MoP (space group P-6m2), free-standing 0.84 nm thick (10-10) film, 6 atomic layers, unlike faces with the top one P-terminated, with 9.7 F atoms/nm² adsorbed in an ordered layer on the top face
functional: PBEsol + non-self-consistent spin-orbit coupling on rescaled r2SCAN geometries
DOS(EF) normalised by the number of atoms in the conductor: 0.681 states/(eV atom)

alpha-quartz silicon dioxide, interstitial Fe atom, μ_tot(q = -1) = 3 μB, μ_tot(q = -2) = 2 μB, q = -1 in a metastable atomic configuration
functional: r2SCAN
remark: such values missed their lab check
Franck–Condon relaxation energy in charge state -1 after a vertical transition from charge state -2: 1.29 eV
Huang–Rhys factor S for relaxation in charge state -1 from the geometry of charge state -2: 44
effective phonon energy ħΩ in charge state -1, along the -1/-2 configuration coordinate: 23 meV
Franck–Condon relaxation energy in charge state -2 after a vertical transition from charge state -1: 1.37 eV
Huang–Rhys factor S for relaxation in charge state -2 from the geometry of charge state -1: 53
effective phonon energy ħΩ in charge state -2, along the -1/-2 configuration coordinate: 21 meV